First-principles data

| Formula | Space group | System | Method | Remark | Electron affinity [eV] |
|---|---|---|---|---|---|
| CsPdBr<sub>3</sub>(010) surface | C2/m, monoclinic | thickness t = 21.4 Å | DFT-PBEsol | - | 4.74 |
| NaBeP(11-20) surface | P-6m2, hexagonal | thickness t = 14.6 Å | DFT-PBEsol | - | 3.56 |
| AuTlBr<sub>4</sub> | C2/m, monoclinic | sheet, 4L | rVV10 | - | 6.15 |
| K<sub>2</sub>CaSn<sub>2</sub>S<sub>4</sub>(100) surface | C2/m, monoclinic | thickness t = 6.5 Å | WC | - | 2.07 |
| AgAlTe2 | - | (010) film, about 9 Å thick ({110} on the underlying cubic axes) | DFT-r2SCAN | - | 3.98 |
| KAcSeTe(11-20) surface | R3m, rhombohedral | thickness t = 7.0 Å | SG4 | - | 2.39 |
| Tl<sub>2</sub>HgBr<sub>4</sub>(110) surface | C2/m, monoclinic | thickness t = 8.4 Å | DFT-r2SCAN | - | 3.48 |
| MgHg<sub>3</sub>ZnTe<sub>5</sub>(11-20) surface | R3m, rhombohedral | thickness t = 9.1 Å | MS-B86bl | - | 3.91 |
| Ge<sub>2</sub>PtSe<sub>2</sub>Te<sub>2</sub> | C2/m, monoclinic | sheet, 3L | r²SCAN+rVV10 | - | 4.93 |
| ZnPS<sub>3</sub> | R-3, rhombohedral | sheet, 2L | r²SCAN+D3(BJ) | - | 3.68 |
| Ag2CdP2S6 | - | sheet | r²SCAN+D4 | - | 3.83 |
| ScSe<sub>2</sub> | - | sheet | SOGGA | - | 4.36 |
| SnPtO<sub>4</sub> | - | sheet | DFT-PBEsol | - | 5.15 |
| LiCaAs(001) surface | Pnma, orthorhombic | thickness t = 11.8 Å | HISS | - | 1.61 |
| K<sub>2</sub>Na<sub>2</sub>ThO<sub>4</sub>(001) surface | C2/m, monoclinic | thickness t = 21.3 Å | DFT-HSE06 | - | 0.77 |
| Mo<sub>2</sub>SSe<sub>2</sub>Te | - | sheet | HSE12s | doubtful | 3.61 |
| Cd<sub>2</sub>Zn<sub>3</sub>S<sub>2</sub>Te<sub>3</sub>(11-20) surface | R3m, rhombohedral | thickness t = 4.2 Å | vdW-DF-cx | - | 3.12 |
| SrTa<sub>2</sub>O<sub>6</sub> | - | (010) film, roughly 8 angstroms thick, using the ordered phase's crystallographic axes | DFT-r2SCAN | - | 2.40 |
| Ti<sub>2</sub>FePtSb<sub>2</sub>(110) surface | I-42d, tetragonal | thickness t = 8.5 Å | DFT-HSE06 | - | 3.89 |
| ordered PbSe<sub>0.4</sub>Te<sub>0.6</sub>(100) surface | I4/mmm, tetragonal | thickness t = 8.9 Å | DFT-PBEsol | - | 4.04 |
| BeZnTe<sub>2</sub>(010) surface | Pmc2<sub>1</sub>, orthorhombic | thickness t = 7.1 Å | mTASK | - | 2.12 |
| Hg<sub>3</sub>S<sub>2</sub>Se(010) surface | Cmc2<sub>1</sub>, orthorhombic | thickness t = 10.9 Å | DFT (LDA) | - | 5.14 |
| CuH(11-20) surface | P6<sub>3</sub>mc, hexagonal | thickness t = 5.7 Å | DFT (LDA) | - | 3.79 |
| Ta2VO6 | P42/mnm | (100) surface, 9.5 Å film | DFT-HSE06 | not the ground state | 4.69 |
| NiTa<sub>2</sub>O<sub>6</sub>(001) surface | P4<sub>2</sub>/mnm, tetragonal | thickness t = 9.0 Å | HSEsol | - | 4.51 |
| ZrMoO<sub>4</sub>(110) surface | I4<sub>1</sub>/amd, tetragonal | thickness t = 7.0 Å | DFT-PBEsol | - | 3.22 |
| Sr<sub>2</sub>Nb<sub>2</sub>O<sub>7</sub>(110) surface | C2/m, monoclinic | thickness t = 11.2 Å | DFT-HSE06 | - | 1.47 |
| KScSe2 | R3m | (11-20) surface, 17.7 Å film | HSE12s | - | 2.37 |
| NpSeO<sub>5</sub> | P2<sub>1</sub>/m, monoclinic | sheet, 1 monolayer | HSE06+D3(BJ) | doubtful: the result may owe much to the strain of another method's geometry | 4.68 |
| Tl<sub>4</sub>InI<sub>5</sub>(010) surface | Immm, orthorhombic | thickness t = 3.4 Å | DFT-PBEsol | - | 2.66 |
| ordered Cs<sub>0.6</sub>Rb<sub>0.4</sub>I | - | (100) film, around 8 Å thick, {211} surface in the parent cubic setting, substitutional Tl on the outermost Cs sites | DFT-PBEsol | - | 3.30 |
| MgCdHgS<sub>3</sub>(010) surface | Imm2, orthorhombic | thickness t = 10.3 Å | r²SCAN+rVV10+SOC | - | 4.28 |